tetragonal Ag1 In3 (space group I4/mmm, no. 139) was studied in SevenNet-0 (machine-learned potential) (remark: doubtful: the cell and its end members may not have kept one structure), where its mixing energy relative to In and Ag in the I4/mmm structure equals 44.99 meV/atom.